Simulation summary

When Sb2O5 in C2/c (no spin) is calculated with r2SCAN+U, the theoretical density is 6.65 g/cm3. In experiments on Sb2O5 (C2/c), the density is 6.7 g/cm³. We ran DFT-PBE on W2Ni3Si in P63/mmc and found that its rigidity modulus is 140.9 GPa and its elastic modulus (E) is 360 GPa. We ran DFT-PBE on tetragonal Ta1 W2 in I4/mmm and found that its theoretical density is 18.17 g/cm3, its cohesive energy is 8.42 eV/atom and its DOS(EF) is 0.37 per eV per atom. We ran DFT-r2SCAN on hexagonal P1 Te3 V3 in P63/m and found that its theoretical density is 5.73 g/cm3 and its cohesive energy is 4.08 eV/atom.